DFT results

| formula | system | method | remark | result |
|---|---|---|---|---|
| α-Al2O3 (surface orientation (0001), no adsorbates) | ordered monolayer of the sulfonic acid C18H38O3S (R-SO3H → RSO3* + H*, R = octadecyl, H* on a surface anion) | BEEF-vdW on rev-vdW-DF2 geometries | this kind of calculation missed its lab check | packing density with the lowest energy per molecule (out of 2.56, 3.41 and 5.11) 3.41 molecules/nm² |
| uncoated TiN(100) substrate | ordered monolayer of the phosphonic acid C6H7O3P (R-PO(OH)2 → RPO3H* + ½ H2, R = phenyl) | rev-vdW-DF2 | this kind of calculation missed its lab check | packing density with the lowest energy per molecule (out of 3.2, 3.74 and 4.48) 3.74 molecules/nm² |
| uncoated Cu2O(111) substrate | ordered monolayer of the thiol C10H5F17S (R-SH → RS* + H*, R = 1H,1H,2H,2H-perfluorodecyl, H* on a surface anion) | r²SCAN+rVV10 on rev-vdW-DF2 geometries | this kind of calculation missed its lab check; a non-stoichiometric surface may be more stable; at one density or more, includes a rearrangement of the surface | packing density with the lowest energy per molecule (out of 1.61, 2.15 and 3.23) 2.15 molecules/nm² |
| bare (110)-oriented tungsten surface | ordered monolayer of the phosphonic acid C4H11O3P (R-PO(OH)2 → RPO3* + H2, R = butyl) | rev-vdW-DF2 | this kind of calculation missed its lab check | packing density with the lowest energy per molecule (out of 3.54, 4.04 and 4.72) 4.72 molecules/nm² |
| (0001)-oriented alpha-quartz SiO2 substrate with 9.7 geminal surface hydroxyls per nm² | ordered monolayer of the aminosilane C22H49NSi (O-H* + R-SiMe2(NMe2) → O-SiMe2R* + HNMe2, R = octadecyl) | BEEF-vdW on rev-vdW-DF2 geometries | this kind of calculation missed its lab check | packing density with the lowest energy per molecule (out of 1.95, 2.44 and 3.25) 1.95 molecules/nm² |
| bare anatase TiO2(101) slab | ordered monolayer of the phosphonic acid C12H27O3P (R-PO(OH)2 → RPO3H* + H*, R = dodecyl, H* on a surface anion) | BEEF-vdW on rev-vdW-DF2 geometries | this kind of calculation missed its lab check; at one density or more, protons moved, so the layer isn't quite the equation's product | packing density with the lowest energy per molecule (out of 2.58, 3.45 and 5.17) 2.58 molecules/nm² |
| bare (0001)-oriented cobalt surface | ordered monolayer of the phosphonic acid C4H11O3P (R-PO(OH)2 → RPO3H* + ½ H2, R = butyl) | optB88-vdW on rev-vdW-DF2 geometries | this kind of calculation missed its lab check | packing density with the lowest energy per molecule (out of 3.17, 3.81 and 4.76) 4.76 molecules/nm² |
| bare monoclinic HfO2(001) | ordered monolayer of the alcohol C18H38O (R-OH → RO* + H*, R = octadecyl, H* on a surface anion) | optB88-vdW on rev-vdW-DF2 geometries | this kind of calculation missed its lab check | packing density with the lowest energy per molecule (out of 2.53 and 3.79) 2.53 molecules/nm² |
| bare (110)-oriented molybdenum surface | ordered monolayer of the phosphonic acid C8H19O3P (R-PO(OH)2 → RPO3* + H2, R = octyl) | r²SCAN+rVV10 on rev-vdW-DF2 geometries | this kind of calculation missed its lab check | packing density with the lowest energy per molecule (out of 3.58, 4.09 and 4.77) 3.58 molecules/nm² |
| bare (111)-oriented silver surface | ordered monolayer of the phosphonic acid C10H6F17O3P (R-PO(OH)2 → RPO3H* + ½ H2, R = 1H,1H,2H,2H-perfluorodecyl) | optB88-vdW on rev-vdW-DF2 geometries | this kind of calculation missed its lab check | packing density with the lowest energy per molecule (out of 2.32, 2.78 and 3.47) 3.47 molecules/nm² |
| bare (111)-oriented copper surface | ordered monolayer of the sulfonic acid C18H38O3S (R-SO3H → RSO3* + ½ H2, R = octadecyl) | BEEF-vdW on rev-vdW-DF2 geometries | this kind of calculation missed its lab check | packing density with the lowest energy per molecule (out of 3.64, 4.55 and 5.21) 4.55 molecules/nm² |
| clean monoclinic ZrO2(-111) | ordered monolayer of the phosphonic acid C11H25O3P (R-PO(OH)2 → RPO3H* + H*, R = undecyl, H* on a surface anion) | BEEF-vdW on rev-vdW-DF2 geometries | this kind of calculation missed its lab check; at one density or more, a proton has passed between the heads, so the equation gives their average form; at one density or more, protons moved, so the layer isn't quite the equation's product | packing density with the lowest energy per molecule (out of 2.25 and 4.51) 2.25 molecules/nm² |
| bare Ru(0001) | ordered monolayer of the thiol C6H6S (R-SH → RS* + ½ H2, R = phenyl) | optB88-vdW on rev-vdW-DF2 geometries | this kind of calculation missed its lab check | packing density with the lowest energy per molecule (out of 3.17, 3.97 and 4.54) 3.17 molecules/nm² |
| bare (111)-oriented gold surface | ordered monolayer of the thiol C8H18S (R-SH → RS* + ½ H2, R = octyl) | rev-vdW-DF2 | this kind of calculation missed its lab check; without the metal adatoms that real thiolates bind; without the herringbone reconstruction | packing density with the lowest energy per molecule (out of 3.92, 4.58 and 5.49) 4.58 molecules/nm² |
| bare wurtzite ZnO(10-10) | ordered monolayer of the thiol C12H26S (R-SH → RS* + H*, R = dodecyl, H* on a surface anion) | BEEF-vdW on rev-vdW-DF2 geometries | this kind of calculation missed its lab check | packing density with the lowest energy per molecule (out of 2.98, 3.98 and 4.47) 2.98 molecules/nm² |
| clean monoclinic WO3(001) | ordered monolayer of the carboxylic acid C9H18O2 (R-COOH → RCOO* + H*, R = octyl, H* on a surface anion) | rev-vdW-DF2 | this kind of calculation missed its lab check; at one density or more, protons moved, so the layer isn't quite the equation's product | packing density with the lowest energy per molecule (out of 1.84 and 3.69) 3.69 molecules/nm² |